Simulation summary

PBEsol predicts that the band of the Mo-Cl stretch of Cl bonded to Mo (one mode per cell) at the reacting site after the step O-MoCl4* + H2O → O-MoCl3(OH)* + HCl (earlier: MoCl5 binds at O-H and loses Cl as HCl) on SiO2(101) (α-cristobalite, 4.9 single silanols/nm²) (1.6 nm² cell) (remark: the product may have lower forms) has a mean internuclear distance r of the bonds taking part in the stretch of 2.259 Å.